DFT results

film of cubic GaSb(110) on cubic CdSe(110), lattice match 2 by r2SCAN+rVV10 with dielectric-dependent hybrid r2SCAN band edges (remark: this method missed its lab check) → valence band offset (GaSb relative to CdSe) 1.70 eV, conduction band offset (GaSb relative to CdSe) 0.52 eV
film of tetragonal CdSnAs$_{2}$(110) on tetragonal InGaAs$_{2}$(112) [zincblende (110)], lattice match 3 by HSE06 (remark: not checked against measurements) → valence band offset (CdSnAs$_{2}$ relative to InGaAs$_{2}$) 0.03 eV, conduction band offset (CdSnAs$_{2}$ relative to InGaAs$_{2}$) -0.37 eV